formation of 2 OH_ads from H₂O₂_ads on the Ir(111) surface initially covered with 1.9 × 10¹⁴ Cp per cm², surface cell area 1.61 nm² | r²SCAN+rVV10//rev-vdW-DF2 (remark: the same calculation in rev-vdW-DF2 missed its lab check on clean surfaces' barriers; the layer has a lower arrangement that the search missed; the clean surface's cell may differ in width) | transition-state destabilisation relative to the clean surface, both energies referenced to the gas (positive = less stable): -0.02 eV
reaction Ru(dmpd)2* + O* → Ru(CH3C(CH)CHC(CH2)CH3)(dmpd)* + OH* on Ru(0001) precovered with 7.5 O per nm², 1.59 nm² cell, dmpd: 2,4-dimethylpentadienyl | r²SCAN+rVV10//rev-vdW-DF2 (remark: the same calculation in rev-vdW-DF2 missed its lab check on clean surfaces' barriers; the clean surface's cell may differ in width) | transition-state destabilisation relative to the clean surface, both energies referenced to the gas (positive = less stable): 0.63 eV
surface reaction Rh(hfac)(CO)₂* -> Rh(hfac)(CO)* + CO* over the (111) facet of Rh precovered with 10.2 Si per nm², 1.57 nm² cell, hfac: hexafluoroacetylacetonate | rev-vdW-DF2 (remark: this method missed its lab check on clean surfaces' barriers; the barrier may be too high, as the path starts above the reactants' lowest state; it binds differently on the clean surface) | transition-state destabilisation relative to the clean surface, both energies referenced to the gas (positive = less stable): 1.19 eV
surface reaction CH₃CH₂I_ads → CH₃CHI_ads + H_ads on Mo(110) with 4.5 × 10¹⁴ cm⁻² of preadsorbed N(CH₃)₂, surface cell area 1.12 nm² | rev-vdW-DF2 (remark: this method missed its lab check on clean surfaces' barriers; the layer rearranges into a higher form than its reference, and a lower one may exist; the clean surface's value is doubtful; a reactant or product has no intact minimum; further bonds break past the saddle) | transition-state destabilisation relative to the clean surface, both energies referenced to the gas (positive = less stable): 2.34 eV